First-principles data

- bromellite (beryllia), As substitutional on O, neutral charge state with 1 unpaired electron: HSE06 hybrid DFT (remark: its small supercell probably lowers the symmetry; from a small supercell, whose images affect the defect strongly) on-site IFC of As (softest axis) 15.3 eV/Å², intermediate principal value of the onsite force-constant tensor Φ_ii of the arsenic atom 27.2 eV/Å², As self-force constant along the stiffest principal axis 27.9 eV/Å²